| crystal | symmetry | system | theory | remark | result |
|---|---|---|---|---|---|
| Ca₂Ge₂InLi(101) | Pnma | terminated by Li over LiGe, from the bulk band edges | HSE06 | - | valence band maximum below the vacuum level 2.88 eV |
| CoFeGa(001) | I4mm | terminated by Ga over Co | r2SCAN | - | work function φ 3.83 eV |
| MoO₆W | Amm2 | niobium dopant on a tungsten site | r²SCAN with HSE06 band edges | - | unpaired-electron count n_unp at a net charge of +2 1; unpaired-electron count n_unp at a net charge of +1 0.00; unpaired-electron count n_unp at a net charge of -1 0.00 |
| monoclinic Li₂MnO₈S₂(010) | - | terminated by O (out of LiO₂) over SO, LiO (out of LiO₂) and O | r²SCAN+U | - | occupied surface-state level above the bulk VBM 0.78 eV; tensile surface stress τ averaged over in-plane directions -0.4 N/m |
| AlGa₃P₄(100) | P4̄3m | terminated by a half-occupied layer of Ga over 2 P, from the bulk band edges | HSE06 | - | electron affinity χ 3.14 eV |
| θ-Al₂O₃ | C2/m | pair made of hydrogen at an interstitial site and hydrogen at an interstitial site | HSE06 | - | metastable E(+2/+1) - E_VBM 5.01 eV; metastable E_CBM - E(+2/+1) 1.56 eV; metastable E(+1/0) - E_VBM 1.90 eV; metastable E_CBM - E(+1/0) 4.67 eV; metastable E(0/−1) - E_VBM 6.54 eV; metastable E_CBM - E(0/−1) 0.03 eV |
| PPrS₄(213) | I4₁/acd | terminated by S (out of PS) over 2 S (out of Pr₂S₂), S (out of 3 S), 2 S (out of 3 S), 2 Pr (out of Pr₂S₂), P (out of PS) and P₃S₃, from the bulk band edges | HSE06 | 4f levels left out | valence band maximum below the vacuum level 7.15 eV |
| InAlP2 | P-4m2 | P on In's site | r²SCAN with HSE06 band edges | - | E(−1/−2) - E_VBM 2.21 eV; E_CBM - E(−1/−2) 0.06 eV |
| Bi₂Mo₃O₁₂ | P2₁/c | interstitial molybdenum | HSE06 | - | E(+6/+5) - E_VBM 1.34 eV; E_CBM - E(+6/+5) 2.34 eV; E(+3/+2) - E_VBM 2.60 eV; E_CBM - E(+3/+2) 1.08 eV; E(+2/+1) - E_VBM 3.30 eV; E_CBM - E(+2/+1) 0.38 eV |
| Al₃C₃Sc | P6₃/mmc | cobalt dopant on a scandium site | r²SCAN with HSE06 band edges | further charges may be stable | E_ZPL (electron capture, initial charge -1) 0.41 eV; relaxation energy for electron capture in charge state -1 0.40 eV; average phonon energy for electron capture in charge state -1 61 meV; classical barrier for electron capture by multiphonon emission at a center of charge -1 0.00 eV |
| MgB2O4 | C2/c | (100) surface, ending in B over 2 O, from the bulk band edges | HSE06 | - | electron affinity χ -0.83 eV |
| Ca₆O₈Sn | Fm3̄m | interstitial tin | DD-RSH-CAM | - | E(+4/+2) - E_VBM 3.12 eV; E_CBM - E(+4/+2) 3.42 eV; E(+2/0) - E_VBM 5.29 eV; E_CBM - E(+2/0) 1.25 eV; E(0/−1) - E_VBM 5.93 eV; E_CBM - E(0/−1) 0.60 eV |
| AlNb₄Se₄Te₄(311) | F4̄3m | terminated by Nb over Se, Se (out of TeSe₂) and Nb and, on the other side, terminated by TeSe (out of TeSe₂) over Al | r²SCAN+rVV10 | - | average surface energy of the two slab faces 0.61 J/m²; directionally averaged mean tensile surface stress f 0.5 N/m |
| 4H-SiC | P63mc | Ti on Si's site next to interstitial F | r2SCAN | - | pairing energy ((Ti_Si–Fᵢ)⁺¹ from Ti_Si⁰ + Fᵢ⁺¹, positive if bound) 1.28 eV; pairing energy ((Ti_Si–Fᵢ)⁻¹ from Ti_Si⁰ + Fᵢ⁻¹, positive if bound) 0.67 eV |
| HfMn₆Sn₆ | P6/mmm | dilute Ge solute | r2SCAN | it replaces Sn | solution energy referenced to the solute chemical potential at saturation 1.00 eV; volume change -9.7 Å³ per solute atom |
| C10H6N2O4 | P-1 | S on O's site, site 2i at 0.29 0.43 0.92 | DD-RSH-CAM | - | E(+1/0) - E_VBM 0.60 eV; E_CBM - E(+1/0) 3.47 eV; E(0/−1) - E_VBM 3.42 eV; E_CBM - E(0/−1) 0.65 eV |